| compound | space group | functional | log moment slope with log volume | hydrostatic bulk modulus [GPa] |
|---|---|---|---|---|
| CrMo₃V₆ | No. 11 | r2SCAN | 11.4 | 167 |
| In₂Co | No. 2 | r2SCAN | 1.62 | 82.5 |
| AlGaNi₂Co₂Ti₂ | No. 115 | r2SCAN | 0.42 | 176 |
| Bi₃Sc₅ | No. 193 | r2SCAN | 1.97 | 70.6 |
| NiYCaS₃ | No. 63 | r2SCAN | 0.21 | 60.5 |
| Sc8Ti | I4/mmm | r2SCAN | 0.93 | 55.7 |
| Sc6CoBi2 | P-62m | r2SCAN | 0.73 | 71.9 |
| Pt₆FeV | No. 123 | r2SCAN | 0.46 | 253 |
| MnPd6Sb | P4/mmm | r2SCAN | 0.21 | 163 |
| Pd₅Fe | No. 155 | r2SCAN | 0.09 | 185 |
| NiSr₈Ba₆ | No. 148 | r2SCAN | 0.12 | 10.8 |
| PtY₈Sb₃Te₄ | No. 166 | r2SCAN+rVV10 | 1.68 | 63.0 |
| VIn₂F₄ | No. 55 | r2SCAN+U | 0.06 | 14.4 |
| Sr₁₅Ba | No. 123 | r2SCAN | -0.11 | 11.9 |
| SrBa₂ | No. 139 | r2SCAN | -0.02 | 9.7 |
| Cu₂Na₂B₁₂O₂₁ | No. 15 | r2SCAN | 0.03 | 29.8 |